A Ga substitutional on Pb in Rb2PbO3 [Pnma, no. 62] (1 out of 4) was studied in DFT (r2SCAN), where its net spin moment of the cell equals 1 μB and its largest spin moment on one atom equals 0.739 μB.
Within DFT (PBEsol), Fe substituting for Si in La2SiO5 [P21/c] (1 in 4) is found to have a net spin moment of the cell of 4 μB and a largest spin moment on one atom of 2.706 μB.
A Te substitutional on Br (2-fold site) in Rb2NaScBr6 [I4/m, no. 87] (1 out of 30) was studied in DFT (r2SCAN), where its net spin moment of the cell equals 1 μB and its largest spin moment on one atom equals 0.531 μB.
Within AM05, Al substituting for V in MgVO3 [Cmcm] (1 in 8) is found to have a net spin moment of the cell of 6 μB and a largest spin moment on one atom of 0.896 μB.
Within DFT (r2SCAN), a neutral vacancy on the Sc sublattice (site 4 of 4) in YSc4AlN6 [Cm, no. 8] (periodic cell with 24 atoms) (remark: doubtful: the moment doesn't fit the electron count, so bands are partly filled on this k-mesh) is found to have a net spin moment of the cell of 2.428 μB and a largest spin moment on one atom of 0.527 μB.
A Re substitutional on Sc in thortveitite (scandium pyrosilicate) (1 out of 8) was studied in DFT (r2SCAN), where its net spin moment of the cell equals 2 μB.
P substituting for O (site 4 of 6) in AlNbO4 [P2] (1 in 24) was studied in DFT (PBEsol), where its net spin moment of the cell equals 1 μB.
A Sn substitutional on Sc (site 1 of 2) in ScGaO3 [R3, no. 146] (1 out of 8) was studied in DFT (r2SCAN), where its net spin moment of the cell equals 1 μB and its largest spin moment on one atom equals 0.181 μB.
A neutral As self-interstitial in AgNi2AsO6 [R3, no. 146] (periodic cell with 40 atoms) was studied in HISS, where its net spin moment of the cell equals 13 μB and its largest spin moment on one atom equals 1.762 μB.
A vanadium substitutional on Ca in scheelite-type calcium wolframate (1 out of 8) was studied in DFT (PBEsol), where its net spin moment of the cell equals 3 μB and its largest spin moment on one atom equals 2.116 μB.
A neutral Cu interstitial defect in wurtzite zinc monosulfide (periodic cell with 36 atoms) was studied in DFT (PBEsol) (remark: doubtful), where its net spin moment of the cell equals 0.500 μB and its largest spin moment on one atom equals 0.069 μB.
Within DFT (r2SCAN), a Ti substitutional on Mg in magnesium aluminium oxide spinel [Fd-3m, no. 227] (1 out of 8) is found to have a net spin moment of the cell of 2 μB and a largest spin moment on one atom of 1.425 μB.